the Al2MgTe4(101) surface (space group I-4) was studied in DFT (r2SCAN), where its surface energy equals 0.47 J/m2.
the GaSrZn3(110) surface (space group I-4m2) was studied in DFT (r2SCAN), where its surface energy equals 0.93 J/m2.
The (10-12) surface of 4H-SiC (space group P63mc) was studied in DFT (r2SCAN) (remark: may be polar), where its surface energy equals 3.65 J/m2. As measured, SiC (hexagonal, P63mc) has a mean surface energy of 3 J/m².
the Cu4GeP8(101) surface (space group I4_1/a) was studied in r2SCAN+rVV10, where its surface energy equals 1.03 J/m2.